DFT results

Crystal, Case, Functional, Remark, Result
α-cristobalite SiO2(101) with 4.9 single silanols per nm², "C atom (in C10H23MoN3; bonded to 2 H and N) of the adsorbed product of the step O-Mo(NtBu)2(NMe2)* + O → O-Mo(NtBu)2(NMeCH2)* + OH (earlier: Mo(NtBu)2(NMe2)2 binds at O-H and loses NMe2 as HNMe2), coverage 0.61 per nm²", r²SCAN+rVV10, the product may have lower forms, shortest C-H bond distance 1.08 Å; largest bond length d(C–H) 1.09 Å; internuclear distance of the carbon-nitrogen bond 1.29 Å; vertical offset Δz from the highest non-H atom of the pre-adsorption surface 1.4 Å
"Ru(0001), with a quarter layer of O in hcp hollows (2×2)", "C atom (in C2H6N; bonded to 3 H and N; C-N 1.47 Å) of the adsorbed product of the step SiMe3(NMe2) → SiMe3* + NMe2*, coverage 0.99 per nm²", r²SCAN+rVV10, the product may have lower forms, shortest C-H bond distance 1.09 Å; largest bond length d(C–H) 1.10 Å; vertical offset Δz from the highest non-H atom of the pre-adsorption surface 1.6 Å
amorphous HfO2 with 6.7 OH groups/nm², "C atom (bonded to 2 H, N and C; one of 2 alike) of intact adsorbed trimethyl(pyrrolidino)silane, coverage 0.84 × 10¹⁴ cm⁻²", r²SCAN+rVV10, "one small patch, and a learned potential made the glass", shortest C-H bond distance 1.08 Å; largest bond length d(C–H) 1.09 Å; internuclear distance of the carbon-nitrogen bond 1.49 Å; bond length d(C-C) 1.53 Å; vertical offset Δz from the highest non-H atom of the pre-adsorption surface -0.6 Å
clean a-InGaZnO4 slab, "C atom (in CH3Al; bonded to 3 H and Al) of the adsorbed product of the step AlMe2* → AlMe* + Me* (earlier: AlMe3 monomer dissociates at its bond to Me), coverage 0.86 × 10¹⁴ cm⁻²", r²SCAN+rVV10, "one small patch, and a learned potential made the glass; the product may have lower forms", shortest C-H bond distance 1.09 Å; largest bond length d(C–H) 1.10 Å; internuclear distance of the carbon-aluminum bond 1.94 Å; vertical offset Δz from the highest non-H atom of the pre-adsorption surface 1.0 Å